Calculations on the loss of one H atom from adsorbed CHNH₂ to the Ni/Si-terminated NiSi(111) surface, leaving CHNH* and H* with optB88-vdW//rev-vdW-DF2 (remark: the same calculation in rev-vdW-DF2 missed its lab check) yield a transition-state energy relative to the adsorbed reactant of 1.04 eV.
Calculations on the formation of the SiF(OH)⁺/F⁻ ion pair in electron collisions with free SiF₂(OH) molecules with PBE0-D3(BJ)//ωB97X-D3(BJ) (remark: not checked against measurements) yield a thermochemical reaction threshold ΔE(0 K) of 11.04 eV.
With r2SCAN-D4//ωB97X-D3(BJ), we obtain for the gas-phase ion-pair formation e⁻ + Ru(cod)(CO)2 → Ru(cod)(CO)⁻ + CO⁺ + e⁻ (cod: 1,5-cyclooctadiene) (remark: not checked against measurements) a thermochemical reaction threshold ΔE(0 K) of 14.91 eV.
With r2SCAN-D4//ωB97X-D3(BJ), we obtain for SiF₂(OSiH₃)⁻ formation by electron attachment to gas-phase SiF₃(OSiH₃) with loss of a neutral fluorine atom (remark: not checked against measurements) a thermochemical reaction threshold ΔE(0 K) of 4.84 eV.
Calculations on the reaction BF* + H* → HF* + B* on Mo(321) with r2SCAN+rVV10//rev-vdW-DF2 (remark: not checked against measurements) yield a reaction energy E_rxn, non-interacting separate adsorbates of 1.71 eV.
Calculations on the complex stacking fault (CSF) on (111) in tetragonal TiAl (titanium monoaluminide) [No. 123] (1/6[-211] translation across the fault plane) with RPBE on r2SCAN geometries (remark: the same calculation in r2SCAN missed its lab check) yield a fault energy per unit area of 333 mJ/m².
Calculations on an O atom (bonded to 1 In and 2 Ga; 2.83 Å from the defect) at an O vacancy holding one H (charge +1; as H on metal; the missing O was bonded to 1 In and 3 Ga; nearest metals Ga at 1.8 Å, In at 2.0 Å, Ga at 2.5 Å, Ga at 2.7 Å and Ga at 3.0 Å) in amorphous In-Ga mixed oxide with a molar In-to-Ga ratio of 1:1 with HSE06 on r2SCAN geometries (remark: such values missed their lab check; a learned potential made the glass) yield a NQCC C_Q for ¹⁷O of 3.04 MHz.
With r2SCAN, we obtain for a Feᵢ center in 4H-carborundum [No. 186] (total magnetic moment 1 μB for q = -1 and 0 μB for q = -2) (remark: this method missed its lab check) an E(−2/−1) - E_VBM of 2.30 eV and an E_CBM - E(−2/−1) of 0.30 eV.